Task: estimate the r2SCAN result for the (1 1 0) face of tetragonal Zr₅Ti₄Ir₄ [I4/m] (t_film = 14.9 Å).
Answer: surface energy 2.20 J/m2

Task: estimate the PBEsol result for the (1 0 1) face of tetragonal Nb₅VW₄ [P4/mmm] (t_film = 12.5 Å).
Answer: surface energy 3.43 J/m2

Task: estimate the r2SCAN result for the (112̄0) face of hexagonal ordered Ta₀.₅Nb₀.₅N [P6̄m2] (t_film = 8.8 Å).
Answer: surface energy 3.32 J/m2

Q: What does r2SCAN+SOC give for the (010) surface of CdHg4ZnS6 [Cm] (12.2 Å film) (remark: doubtful: it includes the strain energy of another functional's geometry)?
A: The surface energy is 0.25 J/m2.